| compound | symmetry | system | theory | formation energy per atom [eV atom⁻¹] |
|---|---|---|---|---|
| SnLaPbF7 | P1, No. 1 | without spin polarization | r2SCAN meta-GGA | -3.24 |